Calculated properties

When the etch step *MoF2 + *F → MoF3(g) (the Mo is an adatom, and takes F from the terrace) on (110) surface of molybdenum carrying 0.9 F per nm² on the terrace (1.12 nm² surface cell) is calculated with r2SCAN+rVV10, the Mo-F separation at the saddle point (bond formed in the reaction) is 2.21 Å, the length of the shortest of 3 scissile Mo-F bonds in the transition-state geometry is 2.80 Å, the length of the longest of 3 scissile Mo-F bonds in the transition-state geometry is 4.98 Å and the lower bound on the imaginary frequency of the transition state is 92 cm⁻¹.